r2SCAN+rVV10//rev-vdW-DF2 run on Al(CH3)2Cp adsorbed on Al/Cu-terminated η2-CuAl(001) (axes b < c < a) (remark: the same calculation in rev-vdW-DF2 missed its lab check on binding energies) finished: harmonic free energy of adsorption at 10 Pa (200 °C) = -0.25 eV, harmonic free energy of adsorption at 10 Pa (300 °C) = 0.04 eV, harmonic free energy of adsorption at 10 Pa (400 °C) = 0.33 eV
r2SCAN+rVV10//rev-vdW-DF2 run on Al(C2H5)F2(ads) on Ni2Al3(10-11) with Al termination (remark: the same calculation in rev-vdW-DF2 missed its lab check on binding energies) finished: harmonic free energy of adsorption at 10 Pa (200 °C) = -1.25 eV, harmonic free energy of adsorption at 10 Pa (300 °C) = -0.97 eV, harmonic free energy of adsorption at 10 Pa (400 °C) = -0.70 eV